Simulation summary

- CO on the bare cobalt (0001) surface, 1.19 intact molecules per nm²: RPBE shortest bond length between an C atom of the adsorbate and an Co atom of the surface 1.97 Å